First-principles data

crystal; system; theory; result
gaseous ZnMePh; name: methyl(phenyl)zinc; ωB97M-V//ωB97X-D3(BJ); "C 2p share of the orbital emptied by vertical ionization 98 %; root-mean-square radius of the orbital emptied by vertical ionization 1.8 Å"
gaseous C2H5; name: ethyl radical; ωB97M-V//ωB97X-D3(BJ); "C 2p share of the orbital emptied by vertical ionization 88 %; H 1s share of the orbital emptied by vertical ionization 11 %; root-mean-square radius of the orbital emptied by vertical ionization 1.3 Å"
gaseous ZnH(tBu); name: (tert-butyl)hydridozinc; ωB97M-V//ωB97X-D3(BJ); "C 2p share of the orbital emptied by vertical ionization 54 %; H 1s share of the orbital emptied by vertical ionization 35 %; share of the orbital emptied by vertical ionization that lies outside the free atoms' occupied shells 4 %; root-mean-square radius of the orbital emptied by vertical ionization 2.0 Å"
gaseous Ti(allyl)Cl3; name: (allyl)trichlorotitanium; ωB97M-V//ωB97X-D3(BJ); "C 2p share of the orbital emptied by vertical ionization 56 %; Ti 3d share of the orbital emptied by vertical ionization 21 %; Cl 3p share of the orbital emptied by vertical ionization 19 %; root-mean-square radius of the orbital emptied by vertical ionization 2.0 Å"
gaseous Cu(acac)(PF3); name: (acetylacetonato)(trifluorophosphine)copper; ωB97M-V//ωB97X-D3(BJ); "C 2p share of the orbital emptied by vertical ionization 58 %; O 2p share of the orbital emptied by vertical ionization 35 %; share of the orbital emptied by vertical ionization that lies outside the free atoms' occupied shells 4 %; root-mean-square radius of the orbital emptied by vertical ionization 1.7 Å"
gaseous Ga(tBu); name: (tert-butyl)gallium; ωB97M-V//ωB97X-D3(BJ); "C 2p share of the orbital emptied by vertical ionization 39 %; Ga 4p share of the orbital emptied by vertical ionization 28 %; Ga 4s share of the orbital emptied by vertical ionization 15 %; H 1s share of the orbital emptied by vertical ionization 10 %; share of the orbital emptied by vertical ionization that lies outside the free atoms' occupied shells 5 %; root-mean-square radius of the orbital emptied by vertical ionization 2.1 Å"
gaseous dmp; name: 3-dimethylaminopropyl radical; ωB97M-V//ωB97X-D3(BJ); "C 2p share of the orbital emptied by vertical ionization 81 %; H 1s share of the orbital emptied by vertical ionization 12 %; N 2p share of the orbital emptied by vertical ionization 6 %; root-mean-square radius of the orbital emptied by vertical ionization 1.6 Å"
gaseous GaMe2Cl; name: chlorodimethylgallium; ωB97M-V//ωB97X-D3(BJ); "C 2p share of the orbital emptied by vertical ionization 56 %; Cl 3p share of the orbital emptied by vertical ionization 31 %; root-mean-square radius of the orbital emptied by vertical ionization 2.1 Å"
gaseous C6F6; name: hexafluorobenzene; ωB97M-V//ωB97X-D3(BJ); "C 2p share of the orbital emptied by vertical ionization 72 %; F 2p share of the orbital emptied by vertical ionization 24 %; share of the orbital emptied by vertical ionization that lies outside the free atoms' occupied shells 5 %; root-mean-square radius of the orbital emptied by vertical ionization 1.9 Å"
gaseous LaEtCl2; name: dichloro(ethyl)lanthanum; ωB97M-V//ωB97X-D3(BJ); "C 2p share of the orbital emptied by vertical ionization 66 %; La 5d share of the orbital emptied by vertical ionization 15 %; H 1s share of the orbital emptied by vertical ionization 7 %; root-mean-square radius of the orbital emptied by vertical ionization 1.6 Å"
gaseous CH3CF2; name: 1,1-difluoroethyl radical; ωB97M-V//ωB97X-D3(BJ); "C 2p share of the orbital emptied by vertical ionization 56 %; F 2p share of the orbital emptied by vertical ionization 22 %; C 2s share of the orbital emptied by vertical ionization 9 %; H 1s share of the orbital emptied by vertical ionization 7 %; share of the orbital emptied by vertical ionization that lies outside the free atoms' occupied shells 5 %; root-mean-square radius of the orbital emptied by vertical ionization 1.3 Å"
gaseous ZnEt(CF3); name: ethyl(trifluoromethyl)zinc; ωB97M-V//ωB97X-D3(BJ); "C 2p share of the orbital emptied by vertical ionization 62 %; F 2p share of the orbital emptied by vertical ionization 11 %; C 2s share of the orbital emptied by vertical ionization 10 %; H 1s share of the orbital emptied by vertical ionization 9 %; share of the orbital emptied by vertical ionization that lies outside the free atoms' occupied shells 6 %; root-mean-square radius of the orbital emptied by vertical ionization 2.2 Å"
gaseous Ru(C2Me2)(CO)3; name: (2-butyne)tricarbonylruthenium; ωB97M-V//ωB97X-D3(BJ); "C 2p share of the orbital emptied by vertical ionization 38 %; Ru 4d share of the orbital emptied by vertical ionization 38 %; O 2p share of the orbital emptied by vertical ionization 9 %; C 2s share of the orbital emptied by vertical ionization 9 %; root-mean-square radius of the orbital emptied by vertical ionization 1.9 Å"
gaseous MgCpBr; name: bromo(cyclopentadienyl)magnesium; ωB97M-V//ωB97X-D3(BJ); "C 2p share of the orbital emptied by vertical ionization 95 %; root-mean-square radius of the orbital emptied by vertical ionization 1.8 Å"
gaseous Si(CH2SiMe3)F3; name: trifluoro(trimethylsilylmethyl)silane; ωB97M-V//ωB97X-D3(BJ); "C 2p share of the orbital emptied by vertical ionization 68 %; Si 3p share of the orbital emptied by vertical ionization 15 %; H 1s share of the orbital emptied by vertical ionization 10 %; root-mean-square radius of the orbital emptied by vertical ionization 1.9 Å"
gaseous AuMe(C2H4); name: (ethylene)(methyl)gold; ωB97M-V//ωB97X-D3(BJ); "C 2p share of the orbital emptied by vertical ionization 50 %; Au 6s share of the orbital emptied by vertical ionization 30 %; Au 5d share of the orbital emptied by vertical ionization 14 %; root-mean-square radius of the orbital emptied by vertical ionization 1.7 Å"